Computed values

Compound; Space group; Case; Theory; Remark; Result
4H-SiC; P63mc; Be on Si's site next to vanadium (V, which isn't a vacancy) on Si's site, 4H polytype, charge -2, spin 1/2, on the hexagonal site of Si and the quasi-cubic site of Si, about Cs symmetry, nucleus: C with 3 Si at 1.85 to 1.88 Å and 1 V at 1.98 Å, 1.98 Å from the atom with the most spin, mean of 2 alike; r2SCAN on HSE06 geometries; in a test radical the isotropic part was over 25% off the all-electron value; "isotropic ¹³C hyperfine coupling a -12.8 MHz; axial ¹³C hyperfine coupling b (A∥ = a + 2b) 1.05 MHz"
C (carbon); Fd3̄m, #227; N–N defect pair (N_C–N_C), charge +1, spin 1/2, about D3d symmetry, nucleus: C with 4 C at 1.53 to 1.54 Å, 2.37 Å from the atom with the most spin, mean of 6 alike; PBEsol on HSE06 geometries; -; "isotropic ¹³C hyperfine coupling a 12.2 MHz; axial ¹³C hyperfine coupling b (A∥ = a + 2b) 2.24 MHz; net spin on the atom (in its Voronoi cell) 0.017 electrons"